Computed values

| Compound | System | Functional | Remark | Specific resistance added to the clean boundary's [fΩ m²] | Specific resistance [fΩ m²] | Mean electron reflection probability [%] | Landauer conductance per area [×10¹⁵ S/m²] |
|---|---|---|---|---|---|---|---|
| Ti at the Σ7(321)[-111] symmetric tilt GB in bcc Mo | sitting substitutionally on Mo positions, solute excess counted as 5.38 solute atoms per nm² | PBEsol + Landauer transport | the same calculation in r2SCAN missed its lab check on pure metals' clean boundaries; the solute hardly binds there; the solute's site lies off the boundary plane; the solute changed the boundary's structure; may not be converged | 0.137 | 0.875 | 51.9 | 0.5929 |
| O at a (10-12)[1-210] STGB in hcp Ru | interstitial site, solute coverage 1.46 atoms/nm² | PBEsol + Landauer transport | the same calculation in r2SCAN missed its lab check on pure metals' clean boundaries | 0.013 | 0.556 | 49.1 | 0.8826 |
| Zn impurity in a Σ3 [1-10](112) symmetric tilt boundary of FCC Cu | sitting substitutionally on Cu positions, solute excess counted as 3.19 solute atoms per nm² | LAK + Landauer transport | the same calculation in r2SCAN missed its lab check on pure metals' clean boundaries; may not be converged | 0.018 | 0.127 | 12.5 | 0.9843 |